* ZrO2 with a crystalline IrTc overlayer, with 7 interfacial O atoms per nm²: DFT-r2SCAN (remark: a learned potential made the glass; this method failed its lab check) WF_eff 5.391 eV
* Zn (0001) in contact with rock salt-type MgO (001): r²SCAN+rVV10 (remark: this method failed a lab check: a work of adhesion's change between two substrates) interface separation energy 0.58 J m⁻², work of adhesion (lesser of the work of separation and twice the metal surface energy) 0.58 J m⁻², Young contact angle θ_Y 89 deg
* GaP (110) [F-43m]/Si3Ge (112) [P-4m2] [diamond structure (110)] junction: r²SCAN+rVV10 work of separation per unit interface area 2.68 J m⁻², smallest atom-to-atom distance between the two slabs 2.28 angstrom, interface dipole potential step -0.11 eV
* TaPd2/GaAs (001): r²SCAN with HSE06 band edges (remark: this method failed its lab check) φ_Bn 0.59 eV, φ_Bp 0.64 eV
* Pm-3m ScPt3(100) on Pnma GeS(100): r²SCAN+rVV10 (remark: this method failed a lab check: work of separation) work of separation per unit area 1.74 J m⁻²
* NbB (001) [Cmcm]/Dy2O3 (110) [Ia-3] junction: r²SCAN+rVV10 (remark: this method failed a lab check: work of separation) work of separation per unit area 1.73 J m⁻²
* Ti0.9Dy0.1O1.95 on a Ga2AsP substrate: r²SCAN with hybrid band edges (remark: a learned potential made the glass; this method failed its lab check; 4f levels left out) CBM of the insulator relative to the semiconductor 0.248 eV, VBM of the semiconductor relative to the insulator 2.492 eV
* C (111) [Fd-3m]/WN (0001) [P-6m2] junction: r²SCAN+rVV10 (remark: this method missed its lab check) out-of-plane static dielectric constant of the film 5.92